Calculated properties

| crystal | space group | case | functional | remark | result |
|---|---|---|---|---|---|
| InAl2Sb3(11-20) surface | No. 156 | 6.7 Å thin film | LDA | - | IP 4.9 eV |
| SnSb2Te4 | - | two-dimensional structure | PBEsol | - | E_vac − E_CBM 4.3 eV |
| ordered AlTe0.5Se0.5 | No. 160 | two-dimensional structure, 3 monolayers | LDA+SOC | doubtful | IP 5.3 eV |
| Pt2Ni2GeSi3 | No. 6 | neutral vacant Si site (next to 2 Ni, 4 Pt and 2 Si), 32 atoms/cell | PBE | - | near-Fermi-level density of states (DOS, window half-width ≈ 0.4 eV) 0.278 states/eV per atom |
| AlPb2TaO6 | No. 25 | - | LAK | - | calculated maximum gap around the Fermi energy 2.152 eV; calculated HOMO-LUMO gap 2.152 eV |
| NiCu3(11-20) surface | No. 166 | 4.9 Å thin film | MACE-MPA-0 (machine-learned potential) | - | specific surface energy 1.7 J/m^2 |
| Sc9Al6CN14 | No. 12 | - | PBEsol | doubtful: the moment doesn't fit the electron count, so bands are partly filled on this k-mesh | highest spin moment of any atom 0.140 μB |
| Hf8BN3O4 | No. 166 | - | PBEsol | - | crystallographic density Dx 13.73 g/cc; mean nearest-neighbor separation 2.240 Å; unit-cell parameter a 6.418 Å; cell parameter along the c axis 15.71 Å; mean B–neighbor distance (6 nearest neighbors) 2.223 Å; mean N–neighbor distance (6 nearest neighbors) 2.213 Å |
| gamma-GaSe | R3m | neutral Se-on-Ga antisite (site 2 of 2), 28-atom cell | LDA | - | cell spin magnetic moment 0.999 μB; highest spin moment of any atom 0.367 μB |
| wurtzite MgTe | - | P substituting for Te, doped with 12.5% phosphorus and biaxially strained by -0.75% in the (0001) plane | PBE | - | unit-cell parameter a 4.572 Å; cell parameter along the c axis 7.359 Å; avg. dopant–NN distance (4 neighbors) 2.531 Å; change in average atomic volume -2.483 % |
| ferroelectric LiNbO3(11-20) surface | - | 5.2 Å thin film | PBE | - | IP 6.3 eV |
| HgTaO3 | Pm-3m | neutral O vacancy, 40-atom cell, from the pure elements | PBE | - | formation enthalpy 3.5 eV |
| InN | - | - | r2SCAN | - | highest phonon frequency at q = 0 for the cell used in the calculation 573.4 cm^-1 |
| hexagonal Gd2O3 | No. 164 | - | LDA+U | - | highest spin moment of any atom 6.859 μB |
| antifluorite Mg2Ge | Fm-3m | (111) surface, 11.0 Å film | WC | - | IP 3.3 eV |
| ordered PdSe1.5S0.5 | No. 4 | Te substituting for S, 1 of 4 replaced | LDA | doubtful: it includes the strain energy of another functional's geometry | ΔE_sub 0.4 eV |